DFT results

rev-vdW-DF2 predicts that the (100) surface of Mg2Ru2Sn [P4/mbm] (9.9 Å film) has a density of states within about 0.2 eV of the Fermi level of 0.939 states/eV per atom. HSE06 hybrid DFT predicts that the (101) surface of FePt4Zn [P4/mmm] (10.6 Å film) has a calculated band gap of 0.0 eV. r2SCAN meta-GGA gives orthorhombic Sr2Zn5Ge3 [Cmm2, #35] a density of states within about 0.4 eV of the Fermi level of 0.239 states/eV per atom. r2SCAN meta-GGA gives rhombohedral CoAgCu5 [R3m, #160] a net moment of 0.3 μB per atom.